DFT results

the Σ3 (22-1)/(001)[1-10] asymmetric tilt grain boundary in rock-salt TaC | PBEsol + Landauer transport (remark: the same calculation in r2SCAN missed its lab check on pure metals' clean boundaries) | resistance-area product: 1.86 fΩ m² | average electron reflection coefficient, incident from the (22-1) grain: 68.5 % | average electron reflection coefficient, incident from the (001) grain: 62.6 % | Landauer conductance per unit area: 0.3524 ×10¹⁵ S/m²
Ru2Al3(110) (Os2Al3-type) / TaN(111) (rock-salt, 7 atomic layers, Ta-terminated) / Ru2Al3(110) (Os2Al3-type) stack, listed from the bottom up, matched at 4:15:4 surface cells, strained by up to 3.2%, each crystal's close-packed rows turned from the last one's by 11° then 11° | r2SCAN + Landauer transport (remark: this method missed its lab check on sharp joins of pure metals; an idealized interface) | resistance-area product: 4.65 fΩ m² | mean electron reflection probability: 70.5 % | Landauer conductance per unit area: 0.1517 ×10¹⁵ S/m²
the (102) twin boundary in MnP-type NiSi | LAK + Landauer transport (remark: the same calculation in r2SCAN missed its lab check on pure metals' clean boundaries) | resistance-area product: 1.09 fΩ m² | mean electron reflection probability: 38.8 % | Landauer conductance per unit area: 0.3558 ×10¹⁵ S/m²
C11b-MoSi2 (314) twin | LAK + Landauer transport (remark: the same calculation in r2SCAN missed its lab check on pure metals' clean boundaries; sensitive to the cell, as the crystal has few channels) | resistance-area product: 14.8 fΩ m² | mean electron reflection probability: 63.0 % | Landauer conductance per unit area: 0.04270 ×10¹⁵ S/m²
Σ97 (978)[11-2] symmetric tilt grain boundary in bcc W | LAK + Landauer transport (remark: the same calculation in r2SCAN missed its lab check) | resistance-area product: 1.75 fΩ m² | mean electron reflection probability: 56.3 % | Landauer conductance per unit area: 0.3213 ×10¹⁵ S/m²
the asymmetric 41.0° grain boundary (1 -11 7)/(3 -3 1) (Σ57) in fcc Ir | LAK + Landauer transport (remark: the same calculation in r2SCAN missed its lab check) | resistance-area product: 0.658 fΩ m² | average electron reflection coefficient, incident from the (1 -11 7) grain: 57.1 % | average electron reflection coefficient, incident from the (3 -3 1) grain: 56.1 % | Landauer conductance per unit area: 0.8601 ×10¹⁵ S/m²
C11b MoSi2(110) / 4 atomic planes of hcp Ti(0001) / C11b MoSi2(110) junction, listed from the bottom up, matched at 3:7:3 surface cells, strained by up to 0.6%, each crystal's close-packed rows turned from the last one's by 19° then 19° | LAK + Landauer transport (remark: the same calculation in r2SCAN missed its lab check on sharp joins of pure metals; an idealized interface; sensitive to the cell, as the crystal has few channels) | resistance-area product: 27.6 fΩ m² | mean electron reflection probability: 74.2 % | Landauer conductance per unit area: 0.02690 ×10¹⁵ S/m²
hcp Ru(0001) / one sheet of 2H-MoS2 / hcp Ru(0001) junction, listed from the bottom up, matched at 4:3:4 surface cells, strained by up to 1%, each crystal's close-packed rows turned from the last one's by 30° then 30°, taking the sheet's zigzag rows | r2SCAN + Landauer transport (remark: this method missed its lab check on sharp joins of pure metals; an idealized interface) | resistance-area product: 1.93 fΩ m² | mean electron reflection probability: 76.5 % | Landauer conductance per unit area: 0.3965 ×10¹⁵ S/m²
contact between the (110) face of body-centered cubic molybdenum and the (001) face of HfSi2 in the C49 structure, listed from the bottom up, matched at 12:3 surface cells, strained by up to 2.9%, each crystal's close-packed rows turned from the last one's by 17° | r2SCAN + Landauer transport (remark: this method missed its lab check on sharp joins of pure metals; an idealized interface; may not be converged) | resistance-area product: 3.12 fΩ m² | electron reflection coefficient R (mean), bottom Mo side incidence: 82.1 % | ⟨R⟩ from the top HfSi2 side: 50.2 % | Landauer conductance per unit area: 0.2122 ×10¹⁵ S/m²
(111)-oriented rocksalt-TiN/fcc-Ir heterointerface with N termination on the TiN side, listed from the bottom up, matched at 13:16 surface cells, strained by up to 0.4%, each crystal's close-packed rows turned from the last one's by 14° | PBEsol + Landauer transport (remark: the same calculation in r2SCAN missed its lab check on sharp joins of pure metals; an idealized interface) | resistance-area product: 1.46 fΩ m² | mean probability of reflection for electrons arriving from the underlying TiN: 63.9 % | 1 − T̄ for electrons incident from the upper Ir (T̄ = mean transmission probability): 75.0 % | Landauer conductance per unit area: 0.4768 ×10¹⁵ S/m²
the hcp Ru(0001) / 12.3 S atoms per nm² / hcp Ru(0001) junction, listed from the bottom up, close-packed rows parallel | PBEsol + Landauer transport (remark: the same calculation in r2SCAN missed its lab check on sharp joins of pure metals; an idealized interface) | resistance-area product: 0.837 fΩ m² | mean electron reflection probability: 58.6 % | Landauer conductance per unit area: 0.6999 ×10¹⁵ S/m²
melt-quenched Ti2ON interlayer about 10 Å thick between bcc W(110) electrodes, the lowest in energy of 3 small samples, listed from the bottom up, close-packed rows parallel | LDA + Landauer transport (remark: the same calculation in r2SCAN missed its lab check on sharp joins of pure metals; a learned potential made the glass; the film has reacted with the leads; its magnetic state is unsure) | resistance-area product: 4.96 fΩ m² | mean electron reflection probability: 82.1 % | Landauer conductance per unit area: 0.1655 ×10¹⁵ S/m²
Σ21 (541)[-111] symmetric tilt grain boundary in rock-salt TiN | PBEsol + Landauer transport (remark: the same calculation in r2SCAN missed its lab check on pure metals' clean boundaries) | resistance-area product: 0.788 fΩ m² | mean electron reflection probability: 49.9 % | Landauer conductance per unit area: 0.6340 ×10¹⁵ S/m²
Σ67 (972)[-111] symmetric tilt grain boundary in fcc Rh | PBEsol + Landauer transport (remark: the same calculation in r2SCAN missed its lab check) | resistance-area product: 0.366 fΩ m² | mean electron reflection probability: 45.7 % | Landauer conductance per unit area: 1.247 ×10¹⁵ S/m²
Mo-terminated A15 Mo3Si(001) / 7 O atoms per nm² / Mo2Si-terminated A15 Mo3Si(001) junction, listed from the bottom up, close-packed rows parallel | r2SCAN + Landauer transport (remark: this method missed its lab check on sharp joins of pure metals; an idealized interface; may not be converged) | resistance-area product: 1.51 fΩ m² | mean electron reflection probability: 55.0 % | Landauer conductance per unit area: 0.3628 ×10¹⁵ S/m²
fcc Cu(111) / 1 atomic plane of hcp Ti(0001) / fcc Cu(111) junction, listed from the bottom up, matched at 4:3:4 surface cells, strained by up to 0.4%, each crystal's close-packed rows turned from the last one's by 30° then 30°, the two leads twinned | PBEsol + Landauer transport (remark: the same calculation in r2SCAN missed its lab check on sharp joins of pure metals; an idealized interface; a layer is distorted or partly rebuilt; its magnetic state is unsure) | resistance-area product: 1.01 fΩ m² | mean electron reflection probability: 53.0 % | Landauer conductance per unit area: 0.5248 ×10¹⁵ S/m²
asymmetric 38.8° grain boundary (-8 -11 10)/(16 -5 -2) (Σ95) in CsCl-type NiAl | LAK + Landauer transport (remark: the same calculation in r2SCAN missed its lab check on pure metals' clean boundaries; a form of nearly equal energy has another resistance) | resistance-area product: 0.938 fΩ m² | average electron reflection coefficient, incident from the (-8 -11 10) grain: 50.9 % | average electron reflection coefficient, incident from the (16 -5 -2) grain: 47.4 % | Landauer conductance per unit area: 0.5241 ×10¹⁵ S/m²
C40 TaSi2(0001)/Cl/C40 TaSi2(0001) junction with 6.7 Cl atoms/nm², listed from the bottom up, close-packed rows parallel | r2SCAN + Landauer transport (remark: this method missed its lab check on sharp joins of pure metals; an idealized interface) | resistance-area product: 10.2 fΩ m² | mean electron reflection probability: 77.6 % | Landauer conductance per unit area: 0.07636 ×10¹⁵ S/m²
antiphase boundary on (1 1 1) with displacement vector 1/2[1 -1 0] in L12 Al3Sc | LAK + Landauer transport (remark: the same calculation in r2SCAN missed its lab check on pure metals' clean boundaries) | resistance-area product: 1.15 fΩ m² | mean electron reflection probability: 38.5 % | Landauer conductance per unit area: 0.3351 ×10¹⁵ S/m²
the hcp Ru(0001) / Sc-terminated CrB-type ScSi(010) junction, listed from the bottom up, matched at 9:4 surface cells, strained by up to 2.1%, close-packed rows parallel | r2SCAN + Landauer transport (remark: this method missed its lab check on sharp joins of pure metals; an idealized interface; a lower structure may exist) | resistance-area product: 3.79 fΩ m² | electron reflection coefficient R (mean), bottom Ru side incidence: 89.6 % | ⟨R⟩ from the top ScSi side: 44.0 % | Landauer conductance per unit area: 0.1763 ×10¹⁵ S/m²
symmetric tilt grain boundary in hcp Os with tilt axis [1-100] and grain boundary plane (22-41) | LAK + Landauer transport (remark: the same calculation in r2SCAN missed its lab check) | resistance-area product: 0.807 fΩ m² | mean electron reflection probability: 48.4 % | Landauer conductance per unit area: 0.5991 ×10¹⁵ S/m²
Σ19 (331)[1-10] symmetric tilt grain boundary in fcc Au | r2SCAN + Landauer transport (remark: this method missed its lab check) | resistance-area product: 0.310 fΩ m² | mean electron reflection probability: 21.6 % | Landauer conductance per unit area: 0.6971 ×10¹⁵ S/m²
hcp Ru(0001) / 7 atomic planes of N-terminated rock-salt TiN(111) / bcc Mo(110) junction, listed from the bottom up, matched at 15:12:14 surface cells, strained by up to 3.8%, each crystal's close-packed rows turned from the last one's by 19° then 0° | LAK + Landauer transport (remark: the same calculation in r2SCAN missed its lab check on sharp joins of pure metals; an idealized interface) | resistance-area product: 2.81 fΩ m² | electron reflection coefficient R (mean), bottom Ru side incidence: 83.3 % | 1 − T̄ for electrons incident from the upper Mo (T̄ = mean transmission probability): 75.5 % | Landauer conductance per unit area: 0.2826 ×10¹⁵ S/m²
bcc Mo(110)/N-terminated NaCl-type TiN(111) (15 atomic layers)/bcc Mo(110) stack, listed from the bottom up, matched at 10:9:10 surface cells, strained by up to 0.9%, close-packed rows parallel | r2SCAN + Landauer transport (remark: this method missed its lab check on sharp joins of pure metals; an idealized interface) | resistance-area product: 2.23 fΩ m² | mean electron reflection probability: 71.9 % | Landauer conductance per unit area: 0.3219 ×10¹⁵ S/m²